{"formula": "In3Ga3Sb2As4", "sg": "P3m1, No. 156", "xc": "SCAN", "volume [Å³/atom]": 27}